DFT results

Ca-doped monoclinic Hf0.5Zr0.5O2 (P21/c) with Ca on 6.25% of cation sites and charge-compensating vacancies on 3.12% of O sites, lattice-matched to the polar phase's (001) plane under 0% biaxial strain, own minimum-energy orientation, cation disorder from a single Hf15Zr15Ca2O62 SQS by r2SCAN (remark: not checked against measurements) -> mean strain-clamped static permittivity, electronic plus ionic 18.4, static permittivity normal to the film at fixed strain, with its long axis along the film's normal and its twofold axis in the film's plane 15.9, mean optical dielectric constant 4.59, minimum principal static dielectric constant (clamped, constant strain) 15.5, intermediate principal value of the clamped static dielectric tensor 19.8, largest principal static εr at constant strain 20.0
Hf0.5Zr0.5O2 (polar orthorhombic Pca2₁) doped with Sr on 6.25% of the cation sublattice and charge-balanced by vacancies on 3.12% of O sites, (111) growth plane, +2% biaxial strain, disorder represented by a single quasi-random Hf15Zr15Sr2O62 supercell by r²SCAN+rVV10 (remark: not checked against measurements; linear only in small fields) -> mean strain-clamped static permittivity, electronic plus ionic 28.1, out-of-plane static dielectric constant at fixed strain 26.9, static dielectric constant along the long a axis at fixed strain 24.4, static dielectric tensor component ε22 at constant strain 26.6, low-frequency dielectric constant along [001], the polar axis, at constant strain 33.3
P42/nmc tetragonal ZrO2 containing 6.25% aluminum and 6.25% tantalum on the metal sites, lattice-matched to the polar phase's (001) plane under -2% biaxial strain, own minimum-energy orientation, cation disorder from a single Zr28Al2Ta2O64 SQS by LDA (remark: the same calculation in r2SCAN+rVV10 missed its lab check) -> mean strain-clamped static permittivity, electronic plus ionic 37.3, clamped static out-of-plane κ for a fourfold axis lying in the film plane 48.6, minimum principal static dielectric constant (clamped, constant strain) 20.3, intermediate principal value of the clamped static dielectric tensor 42.2, largest principal static εr at constant strain 49.3
Sn-alloyed polar Pca2₁ Hf0.5Zr0.5O2 with Sn on 12.5% of cation sites, relaxed lattice parameters and positions (zero stress), one Hf14Zr14Sn4O64 SQS, no configurational averaging by HSE06 -> mean strain-clamped static permittivity, electronic plus ionic 23.0, static dielectric constant along the long a axis at fixed strain 18.5, static dielectric tensor component ε22 at constant strain 24.3, low-frequency dielectric constant along [001], the polar axis, at constant strain 26.2